Calculated properties

## orthorhombic Ag₈Sc₂Ca₃SrGe₆ in Fmm2
PBEsol results
formation energy from the elements: -0.4 eV/atom

## Ti3Ru2Fe in P4/mmm
PBEsol results
formation energy from the elements: -0.7 eV/atom

## tetragonal Be₄LiNa₃Sb₄ in I4mm
r2SCAN results
formation energy from the elements: -0.3 eV/atom

## rhombohedral Ni₂Pt₂Fe in R3m
optB88-vdW results
remark: doubtful: it includes the strain energy of another functional's geometry
formation energy from the elements: 0.0 eV/atom

## InGa5NP4As in R3
PBEsol results
formation energy from the elements: -0.3 eV/atom

## rhombohedral RhAgCuI₆ in R3
HSE06+D3(BJ) results
remark: doubtful: it includes the strain energy of another functional's geometry
formation energy from the elements: -0.6 eV/atom

## tetragonal IrRu₂Sc₃ in P4/mmm
r2SCAN results
formation energy from the elements: -0.8 eV/atom

## monoclinic CdSbP in C2
PBEsol results
formation energy from the elements: 0.0 eV/atom

## orthorhombic BiBa₂KO₅ in Immm
HSE06 results
formation energy from the elements: -1.9 eV/atom

## Sr2HfZrO6 in I4/m
MACE-MPA-0 (machine-learned potential) results
formation energy from the elements: -3.5 eV/atom

## normal spinel SnMg₂O₄
MACE-MPA-0 (machine-learned potential) results
formation energy from the elements: -2.4 eV/atom

## ZnCd5Se3Te2S in Pm
r2SCAN results
remark: doubtful: it includes the strain energy of another functional's geometry
formation energy from the elements: -0.7 eV/atom